Calculated properties

With r2SCAN, we obtain for FeCo (space group Imma) a hyperbolic bandwidth of 0.00 eV and a mean imaginary part of the interband dielectric function from 800 to 2500 nm of 15.

With r2SCAN+rVV10, we obtain for Rb$_{3}$PuBr$_{7}$ (space group Cm) a mean atomic volume of 38.4 Å3/atom.

With r2SCAN+U+rVV10, we obtain for Ni(HSeO$_{3}$)$_{2}$·4H$_{2}$O (space group C2/c) an occupation n_2p per O atom of 5.0 and a band center ε_2p − E$_{VBM}$ of occupied O states of -3.32 eV.

With r2SCAN, we obtain for Sr$_{2}$Zn$_{4}$InGe$_{3}$ (space group P$\bar{4}$m2) a size of the In NMR quadrupolar coupling C$_{Q}$ of 312 MHz and a position of the highest-frequency peak in the indium NQR spectrum of 52.1 MHz.

Calculations on RbPoO$_{2}$(OH) (space group P$\bar{1}$) with r2SCAN yield a mean atomic volume of 17.0 Å3/atom.

Calculations on Zr$_{6}$CBi (space group R$\bar{3}$) with r2SCAN yield a C$_{abs}$/V of a small sphere in water (400–700 nm) of 13 μm²/μm³ and a C$_{abs}$/V of a small sphere in water (700–1350 nm) of 4.6 μm²/μm³.

Calculations on CaNi$_{5}$Sn (space group Pnma) with r2SCAN yield a magnetic moment per atom of 0.21 Bohr magnetons per atom.

With r2SCAN, we obtain for ScZnAl$_{2}$ (space group Ama2) a shear modulus of elasticity of 55.9 GPa, an E-modulus of 139 GPa, a lateral contraction ratio ν of 0.24, a D$_{calc}$ of 4.06 g/cm³, a bulk modulus of 89.6 GPa and a universal anisotropy factor A$_{U}$ of 0.13.

With r2SCAN+rVV10, we obtain for CaSn$_{2}$Bi$_{2}$ (space group R$\bar{3}$m) an ε$_{2}$^inter(3 eV) of 25 and an ε$_{2}$^inter(5 eV) of 2.3.

Calculations on Ba$_{2}$PtIrN$_{2}$ (space group Pmmm) with r2SCAN yield a shear modulus of elasticity of 46.9 GPa, an E-modulus of 123 GPa, a lateral contraction ratio ν of 0.31, a D$_{calc}$ of 9.17 g/cm³, a bulk modulus of 100 GPa and a universal anisotropy factor A$_{U}$ of 2.3.

With r2SCAN, we obtain for CaMg$_{2}$Pt (space group Pnma) a B$_{0}$ of 60 GPa.

With r2SCAN, we obtain for ZrWB$_{2}$ (space group Amm2) a L* of 78, a CIELAB a* of 0.00, a b* (CIELAB color) of 7 and a C* value in CIELAB color space of 7.

With r2SCAN, we obtain for LaZr$_{8}$ (space group I4/mmm) a d$_{NN}$(Zr–Zr) of 3.11 Å and a La–Zr nearest-neighbor distance of 3.30 Å.

With r2SCAN+U, we obtain for KCoSnO$_{4}$ (space group P2/m) an effective electron mass in the a direction of 0.97 mₑ, an effective mass of electrons along the crystallographic b axis of 1.5 mₑ and an electron effective mass along c of 13 mₑ.

With r2SCAN, we obtain for Rb3Ca2Cl2F5 (space group I4/mmm) an in-plane (ab) electron effective mass of 0.49 mₑ and an electron effective mass along c of 0.48 mₑ.

Calculations on Au7Zn2Ga2 (space group C2/m) with r2SCAN yield a d$_{NN}$(Ga–Ga) of 2.46 Å, an Au–Ga nearest-neighbor distance of 2.56 Å and an Au–Zn nearest-neighbor distance of 2.62 Å.